amorphous InGaZnO4 generated with a cooling rate of 270 K/ps, Zn atom (bonded to 4 O; to 5 O without the defect; 2.23 Å from the defect) at an O vacancy (charge 0; the missing O was bonded to 2 In, 1 Ga and 1 Zn; nearest metals Ga at 1.5 Å, Zn at 2.2 Å, In at 2.3 Å, In at 2.8 Å and Ga at 3.3 Å)
functional: r2SCAN meta-GGA
remark: not checked against measurements; a learned potential made the glass; with the core hole its sign may differ
initial-state Zn 1s binding energy relative to the average for zinc in the defect-free film: 0.39 eV
ΔEB(Zn 1s, initial state) with respect to the same site in the defect-free cell: 0.04 eV